Crystal & Space group & System & Theory & Result \\
\hline
Hg2Zr3Hf & P4mm & same cell size and shape as HfZr3Pt2 & r2SCAN & lowest q = 0 optical phonon frequency ν_opt (minus sign if imaginary) 77.76 cm⁻¹ \\
TiAg2Cl6 & R-3 & - & r2SCAN & lowest q = 0 optical phonon frequency ν_opt (minus sign if imaginary) 30.90 cm⁻¹; ε∞ (isotropic average) 4.832; direction-averaged n(0) 2.198 \\